We ran PET-MAD-S 1.6+D3(BJ) (machine-learned potential) on a (110)-oriented chalcopyrite cadmium tin arsenide surface (6.5 Å film) and found that its E_surf is 0.72 J m-2.

We ran PET-MAD-S 1.6 (machine-learned potential) on a (100)-oriented orthorhombic lanthanum rhodate surface (8.6 Å film) and found that its E_surf is 1.51 J m-2.

We ran DFT (r2SCAN) on a (110)-oriented ordered Ge0.5Si0.5O2 surface (C2221, no. 20) (15.2 Å film) (remark: doubtful: it includes the strain energy of another functional's geometry) and found that its E_surf is 0.98 J m-2.

When a (100)-oriented Cu2CdTiS4 surface (I-42m, no. 121) (10.9 Å film) is calculated with PET-OMat-S (machine-learned potential), the E_surf is 0.66 J m-2.

We ran DFT-PBE on a (11-20)-oriented CdZnSSe surface (P3m1, no. 156) (4.1 Å film) and found that its E_surf is 0.23 J m-2.

When a (10-10)-oriented alpha-zirconium surface (P63/mmc, no. 194) (16.5 Å film) is calculated with MEAM (force field), the E_surf is 2.16 J m-2. When Zr (α (hcp), P63/mmc) is measured, the mean surface energy is 1.9 J/m².

When a (010)-oriented La2YScO6 surface (Cm, no. 8) (5.6 Å film) is calculated with DFT (LDA), the E_surf is 1.29 J m-2.

When a (010)-oriented HfCoNiSi2 surface (C2/m, no. 12) (7.4 Å film) is calculated with DFT (r2SCAN), the E_surf is 2.59 J m-2.

We ran PET-OMAD-S (machine-learned potential) on a (100)-oriented CaZn2Ge2 surface (P4/nmm, no. 129) (4.2 Å film) and found that its E_surf is 0.78 J m-2.

When a (001)-oriented B19 MoPt surface (14.7 Å film) is calculated with DFT (LDA), the E_surf is 2.64 J m-2.

When a (11-20)-oriented Li5TlIn surface (R3m, no. 160) (9.1 Å film) is calculated with DFT (r2SCAN) (remark: doubtful: it includes the strain energy of another functional's geometry), the E_surf is 0.66 J m-2.

We ran DFT-PBE on a (10-10)-oriented hcp cobalt surface (10.8 Å film) and found that its E_surf is 2.28 J m-2. When Co (β (HCP), P63/mmc) is measured, the mean surface energy is 2.1 J/m².

We ran DFT-PBEsol on a (010)-oriented AuCuSn2 surface (Imm2, no. 44) (15.7 Å film) and found that its E_surf is 1.17 J m-2.

We ran DFT-PBEsol on a (010)-oriented Si2CGe surface (Cm, no. 8) (8.5 Å film) and found that its E_surf is 1.11 J m-2.

We ran DFT-PBEsol on a (11-20)-oriented Si3C surface (P3m1, no. 156) (8.4 Å film) and found that its E_surf is 0.73 J m-2.

We ran DFT (LDA) on a (100)-oriented PbSn4Se5 surface (I4/mmm, no. 139) (6.3 Å film) and found that its E_surf is 0.63 J m-2.

We ran PET-OMat-S (machine-learned potential) on a (100)-oriented CeAuSb2 surface (P4/nmm, no. 129) (6.6 Å film) and found that its E_surf is 0.67 J m-2.

When a (11-20)-oriented TaWMo surface (P3m1, no. 156) (9.1 Å film) is calculated with EAM (force field), the E_surf is 2.29 J m-2.

We ran DFT-PBEsol on a (11-20)-oriented CdSnSbBi surface (R3m, no. 160) (7.0 Å film) and found that its E_surf is 0.40 J m-2.

When a (111)-oriented L12 Pt3Ni surface (6.7 Å film) is calculated with SevenNet-0 (machine-learned potential) (remark: not the ground state), the E_surf is 1.75 J m-2.

We ran MEAM (force field) on a (110)-oriented CoNiAl2 surface (P4/mmm, no. 123) (4.1 Å film) and found that its E_surf is 1.34 J m-2.

We ran DFT-PBE on the (10-10) surface of wurtzite BeO (P63mc) (9.3 Å film) (remark: doubtful: it includes the strain energy of another functional's geometry) and found that its E_surf is 1.33 J m-2.

When a (100)-oriented CoPtGeSi surface (Pmn21, no. 31) (3.5 Å film) is calculated with DFT (r2SCAN), the E_surf is 1.41 J m-2.

When a (010)-oriented NbSn2 surface (Fddd, no. 70) (9.8 Å film) is calculated with DFT (r2SCAN) (remark: doubtful: it includes the strain energy of another functional's geometry), the E_surf is 1.18 J m-2.

We ran PET-OMat-S (machine-learned potential) on a (10-10)-oriented surface of InN (indium nitride) (6.1 Å film) and found that its E_surf is 1.11 J m-2.

We ran SevenNet-l3i5 (machine-learned potential) on a (10-10)-oriented KAgBr2 surface (P-3m1, no. 164) (11.0 Å film) and found that its E_surf is 0.08 J m-2.

We ran MACE-MPA-0 (machine-learned potential) on a (001)-oriented SrCuO2 surface (Cmcm, no. 63) (4.0 Å film) and found that its E_surf is 0.82 J m-2.

We ran PET-OMAD-S (machine-learned potential) on a (010)-oriented Pt2AgCu3 surface (Amm2, no. 38) (5.5 Å film) and found that its E_surf is 1.79 J m-2.

When a (100)-oriented ordered Si1.5Ge0.5C surface (I-4m2, no. 119) (9.8 Å film) is calculated with PBEsol+D3(BJ) (remark: doubtful: it includes the strain energy of another functional's geometry), the E_surf is 1.51 J m-2.

When a (111)-oriented AuCu3-type YIn3 surface (10.5 Å film) is calculated with r2SCAN+rVV10 (remark: doubtful: it includes the strain energy of another functional's geometry), the E_surf is 0.89 J m-2.

When a (11-20)-oriented surface of ZnSiN2 (zinc silicon nitride) (R3m, no. 160) (9.2 Å film) is calculated with DFT-PBE (remark: doubtful: it includes the strain energy of another functional's geometry), the E_surf is 0.91 J m-2.

We ran DFT-PBEsol on a (10-11)-oriented trigonal tellurium surface (P3121, no. 152) (11.6 Å film) and found that its E_surf is 0.60 J m-2.